First-principles data

[r²SCAN] CdTe (F-43m) with Br replacing 3.12% of the Te atoms (4.5×10²⁰ cm⁻³), periodic dopant array, charge state q = 0, cell fixed to the undoped r2SCAN+rVV10 lattice, no SOC (remark: the same calculation in HSE06 missed its lab check): Moss–Burstein shift from rigid-band filling of the pure host to the same electron concentration = 1.109 eV, optical effective mass m*_opt from rigidly filling the undoped host's conduction band with as many electrons = 0.360 m₀, unscreened plasmon energy of the undoped host at matched electron density in the rigid-band approximation (RBA) = 1.31 eV
[TASK on r²SCAN geometries] ZnTe (F-43m) with As on 1.56% of the Te sites (2.8×10²⁰ cm⁻³), periodic array of neutral dopants, at the undoped r2SCAN+rVV10 lattice, no spin-orbit coupling (remark: the same calculation in HSE06 missed its lab check): rigid-band blue shift of the absorption edge of the undoped host at the same hole density = 0.199 eV, hole optical mass from rigid-band filling of the pure host to the same carrier concentration = 0.507 m₀, rigid-band unscreened plasma energy of the pristine host at equal hole density = 0.869 eV
[r²SCAN on r²SCAN+rVV10 geometries] γ-InSe (R3m) doped with Cl on 6.25% of the Se sites (1.1×10²¹ cm⁻³), bulk layered structure, periodic neutral dopants, site beside 3 In in the upper half of the layer (along z), host r2SCAN+rVV10 lattice, SOC off (remark: the same calculation in HSE06 missed its lab check): Moss–Burstein shift from rigid-band filling of the pure host to the same electron concentration = 0.989 eV, optical effective mass m*_opt from rigidly filling the undoped host's conduction band with as many electrons = 0.403 m₀, unscreened plasmon energy of the undoped host at matched electron density in the rigid-band approximation (RBA) = 1.90 eV
[r²SCAN] ZnTe (F-43m) with Sb on 1.56% of the Te sites (2.8×10²⁰ cm⁻³), periodic array of neutral dopants, at the undoped r2SCAN+rVV10 lattice, no spin-orbit coupling (remark: the same calculation in HSE06 missed its lab check): rigid-band blue shift of the absorption edge of the undoped host at the same hole density = 0.198 eV, hole optical mass from rigid-band filling of the pure host to the same carrier concentration = 0.509 m₀, rigid-band unscreened plasma energy of the pristine host at equal hole density = 0.868 eV
[TASK on r²SCAN geometries] ZnO in the P63mc structure containing 5.9×10²⁰ niobium impurities per cubic centimeter on 1.39% of the zinc lattice positions, neutral dopant array, unrelaxed cell (undoped r2SCAN lattice), site symmetry m, SOC off (remark: the same calculation in HSE06 missed its lab check; another form is close in energy, and other methods may prefer it): Moss–Burstein shift from rigid-band filling of the pure host to the same electron concentration = 1.281 eV, optical effective mass m*_opt from rigidly filling the undoped host's conduction band with as many electrons = 0.460 m₀, unscreened plasmon energy of the undoped host at matched electron density in the rigid-band approximation (RBA) = 1.88 eV
[TASK on r²SCAN geometries] β-Ga2O3 (C2/m) with Ta on 2.5% of the Ga sites (9.5×10²⁰ cm⁻³), periodic array of neutral dopants, site beside 6 O, at the undoped r2SCAN lattice, site symmetry m, no spin-orbit coupling (remark: the same calculation in HSE06 missed its lab check): Moss–Burstein shift from rigid-band filling of the pure host to the same electron concentration = 0.982 eV, optical effective mass m*_opt from rigidly filling the undoped host's conduction band with as many electrons = 0.438 m₀, unscreened plasmon energy of the undoped host at matched electron density in the rigid-band approximation (RBA) = 1.73 eV
[HSE06 on r²SCAN geometries] GaN (P63mc) with Hf on 6.25% of the Ga sites (2.7×10²¹ cm⁻³), periodic array of neutral dopants, at the undoped r2SCAN lattice, no spin-orbit coupling (remark: this method missed its lab check): Moss–Burstein shift from rigid-band filling of the pure host to the same electron concentration = 2.235 eV, optical effective mass m*_opt from rigidly filling the undoped host's conduction band with as many electrons = 0.613 m₀, unscreened plasmon energy of the undoped host at matched electron density in the rigid-band approximation (RBA) = 2.49 eV
[r²SCAN] MgZnO2 (Pmc21) with Nb on 3.12% of the Mg sites (6.6×10²⁰ cm⁻³), ordered alloy, periodic array of neutral dopants, at the undoped r2SCAN lattice, no spin-orbit coupling (remark: the same calculation in HSE06 missed its lab check): Moss–Burstein shift from rigid-band filling of the pure host to the same electron concentration = 0.760 eV, optical effective mass m*_opt from rigidly filling the undoped host's conduction band with as many electrons = 0.439 m₀, unscreened plasmon energy of the undoped host at matched electron density in the rigid-band approximation (RBA) = 1.44 eV
[r²SCAN] InSb (F-43m) with S replacing 6.25% of the Sb atoms (9.0×10²⁰ cm⁻³), periodic dopant array, charge state q = 0, cell fixed to the undoped r2SCAN+rVV10 lattice, no SOC (remark: the same calculation in HSE06 missed its lab check; the sampled k-points may miss some valleys): absorption-edge blueshift for the pristine host with as many added electrons and a uniform compensating background = 1.145 eV, electron optical mass in the jellium-doped pure host at equal carrier density = 0.204 m₀, bare plasma frequency ω_p of the dopant-free host with equally many electrons in jellium = 2.47 eV
[LAK on r²SCAN geometries] InSb (F-43m) with Be replacing 1.56% of the In atoms (2.3×10²⁰ cm⁻³), periodic dopant array, charge state q = 0, cell fixed to the undoped r2SCAN+rVV10 lattice, no SOC (remark: the same calculation in HSE06 missed its lab check): blue shift of the absorption edge = 0.273 eV, optical effective mass of holes m*_opt = 0.376 m₀, intraband plasma frequency = 0.910 eV
[LAK on r²SCAN geometries] CdTe (F-43m) with P replacing 1.56% of the Te atoms (2.3×10²⁰ cm⁻³), periodic dopant array, charge state q = 0, cell fixed to the undoped r2SCAN+rVV10 lattice, no SOC (remark: the same calculation in HSE06 missed its lab check): blue shift of the absorption edge = 0.139 eV, optical effective mass of holes m*_opt = 0.627 m₀, intraband plasma frequency = 0.704 eV